Simulation summary

r2SCAN+rVV10 gives RbInTe₂ [#140] a density of 5.27 g/cm³, an energy above competing phases of -83 meV/atom and a cohesive energy of 3.02 eV/atom. r2SCAN+U predicts that Mo9O26 [P2/c] has a density of 4.24 g/cm³ and an energy above competing phases of -1 meV/atom. r²SCAN predicts that Sr₃Sc₂O₆ [#139] has a density of 4.51 g/cm³, an energy above competing phases of 35 meV/atom and a cohesive energy of 6.14 eV/atom. r2SCAN+rVV10 predicts that BiCuS2 [Pnma] has a density of 6.48 g/cm³, an energy above competing phases of -4 meV/atom and a cohesive energy of 3.56 eV/atom. Measurements on it find a density of 6.38 g/cm³ (emplectite, 298 K). r²SCAN gives RuIr [#187] a density of 17.58 g/cm³, an energy above competing phases of 21 meV/atom, a cohesive energy of 6.74 eV/atom and a states at Fermi level of 0.88 per eV per atom. r²SCAN gives Ba2ScOsO6 [Fm-3m] a density of 7.41 g/cm³, an energy above competing phases of -122 meV/atom and a cohesive energy of 6.10 eV/atom. r²SCAN gives Cu₂Au₅ [#139] a density of 16.65 g/cm³, an energy above competing phases of 0 meV/atom, a cohesive energy of 3.60 eV/atom and a states at Fermi level of 0.28 per eV per atom. r²SCAN gives Cu₅O₂(PO₄)₂ [#2] a density of 4.76 g/cm³ and a cohesive energy of 4.66 eV/atom. r²SCAN gives Ti3NbC [C2/m] a density of 5.53 g/cm³, an energy above competing phases of 98 meV/atom, a cohesive energy of 5.97 eV/atom and a states at Fermi level of 0.82 per eV per atom. r²SCAN gives Ca₄ZnO₅ [#12] a density of 3.93 g/cm³, an energy above competing phases of 64 meV/atom and a cohesive energy of 5.24 eV/atom. r²SCAN gives Sr₂CeNb₂N₆ [#139] a density of 5.92 g/cm³, an energy above competing phases of -80 meV/atom and a cohesive energy of 5.92 eV/atom. GGA-PBEsol gives α-Ta₅Si₃ a density of 13.15 g/cm³, an energy above competing phases of -58 meV/atom and a states at Fermi level of 0.36 per eV per atom. As measured, it has a density of 13.06 g/cm³ (given as specific gravity). r²SCAN gives Hf2Co3Ni4 [C2/m] a density of 11.28 g/cm³, an energy above competing phases of 17 meV/atom, a cohesive energy of 5.41 eV/atom and a states at Fermi level of 0.65 per eV per atom. r2SCAN+rVV10 gives SbAsTeSe₂ [#160] a density of 5.97 g/cm³, an energy above competing phases of 6 meV/atom and a cohesive energy of 2.92 eV/atom. r²SCAN gives RbHTeO₃ [#2] a density of 4.23 g/cm³, an energy above competing phases of 4 meV/atom and a cohesive energy of 3.67 eV/atom. r²SCAN predicts that Gd₂CoSn₄ [#62] has a density of 8.48 g/cm³, an energy above competing phases of 12 meV/atom, a cohesive energy of 4.20 eV/atom and a states at Fermi level of 0.36 per eV per atom.